{"formula": "PFO* → PO* + F* on Ru(0001)", "xc": "RPBE//rev-vdW-DF2", "remark": "not checked against measurements", "reaction energy at infinite separation of the adsorbed species [eV]": 0.16}
{"formula": "the reaction Mo((CH3)3CN)2(N(CH3)2)2* + H* → Mo((CH3)3CN)2(N(CH3)2)* + HN(CH3)2* on Mo(321)", "xc": "optB88-vdW//rev-vdW-DF2", "remark": "this method puts whole depositions too far uphill", "reaction energy at infinite separation of the adsorbed species [eV]": -1.28}
{"formula": "dried a-SiO2 with strained, exposed Si sites and 1.4 free OH/nm²", "case": "reaction O-H* + PCl3 → O-PCl2* + HCl, simulation cell cross-section 1.45 nm²", "xc": "ωB97M-V//r²SCAN+rVV10", "remark": "not checked against measurements; one patch of a glass that a learned potential made; the slab has a lower form", "ΔE, separated reactants → adsorbed products [eV]": -0.74, "overall reaction energy, separated reactants to separated products [eV]": -0.53, "energy required to desorb the gaseous product [eV]": 0.21}